Within r²SCAN, Al as a dilute alloying solute in nickel nitride (No. 182) (remark: it replaces Ni; with a chemical potential of 0.0 eV for the replaced atom) is found to have an enthalpy of dissolution of the solute from its elemental form of -0.88 eV. the ScCrF$_{6}$ (100) surface (No. 225) (outermost layer F, subsurface ScCrF$_{4}$) was studied in r2SCAN+U, where its Δz of surface F (positive away from the slab center) equals -0.02 Å. Within r2SCAN with HSE06 band edges, magnesium replacing samarium in rhombohedral SmOF (remark: further charges may be stable) is found to have a number of unpaired electrons outside 4f shells in charge state 0 of 1 and a number of unpaired electrons outside 4f shells in charge state -1 of 0.00. The random-alloy phase of (Mg$_{x}$Mn$_{1-x}$)$_{2}$Si (x = 0.881) (No. 225) was studied in r²SCAN, where its mean magnitude of m$_{s}$(Mn) inside atomic spheres equals 4.10 μ_B. The hydrogen interstitial ($\mathrm{H_{i}}$) in strontium cyanate (No. 161) (in the growth that favours it most) was studied in r2SCAN with HSE06 band edges, where its defect formation energy ΔH$_{D}$,q (q = +1, E$_{F}$ = E$_{V}$) equals -1.49 eV, its defect formation energy ΔH$_{D}$,q (q = 0, E$_{F}$ = E$_{V}$) equals 2.61 eV and its defect formation energy ΔH$_{D}$,q (q = -1, E$_{F}$ = E$_{V}$) equals 5.24 eV. An aluminum antisite on the lithium site (AlLi) in LiAlSi$_{2}$O$_{6}$ (No. 15) was studied in r2SCAN with HSE06 band edges, where its zero-phonon line for hole capture in charge state +1 equals 5.36 eV, its lattice relaxation energy for hole capture by the +1 charge state equals 1.83 eV, its average vibrational quantum for hole capture by a center of charge +1 equals 63 meV, its lower bound to the Huang-Rhys S factor for hole capture at a centre in charge state +1 equals 29.1, its crossing-point barrier for nonradiative multiphonon hole capture by the center in charge state +1 equals 1.71 eV and its vertical emission energy for radiative hole capture by the +1 state equals 3.53 eV. Within r2SCAN with HSE06 band edges, substitutional Sm on the Al site in Al2AsP (P-4m2, #115) (defect formation energy minimized over growth conditions) is found to have a formation energy with the Fermi level at midgap of 2.35 eV. Within PBE0, a carbon–zirconium defect pair (CAl–ZrAl) in corundum (aluminum oxide) (remark: C_Al–Zr_Al(-3) has rearranged away from the named sites; the host may rearrange around C_Al–Zr_Al(-3); the host may rearrange around C_Al(-3)) is found to have a binding energy E$_{b}$ ($\mathrm{C_{Al}}^{3-}$ + $\mathrm{Zr_{Al}}^{0}$ → ($\mathrm{C_{Al}}$–$\mathrm{Zr_{Al}}$)$^{3-}$, energy released on pairing) of 2.90 eV. Within r²SCAN, the hexagonal ditantalum nitride (11$\bar{2}$1) surface (No. 162) (outermost layer 3 Ta, subsurface 2 N) is found to have an E$_{vac}$ − E$_{F}$ of 4.24 eV. the sodium cyanamide (010) surface (No. 12) (outermost layer Na$_{2}$CN$_{2}$, subsurface Na$_{2}$CN$_{2}$) was studied in r²SCAN, where its energy of the lowest unoccupied surface state below the CBM equals 0.24 eV and its tensile surface stress τ averaged over in-plane directions equals 0.7 N/m. Within r2SCAN with HSE06 band edges, a tin dopant on a bismuth site (SnBi) in Ag$_{3}$BiCd$_{2}$O$_{6}$ (No. 12) is found to have a trap level E$_{t}$ − E$_{v}$ (0/−) of 0.27 eV and a trap depth E$_{c}$ − E$_{t}$ (0/−) of 0.49 eV. Within r2SCAN with HSE06 band edges, La5O2NS4 (C2/m) is found to have a Fermi-level limit for hole doping measured upward from the top of the valence band of 1.54 eV and an n-type doping limit below the CBM of 0.13 eV.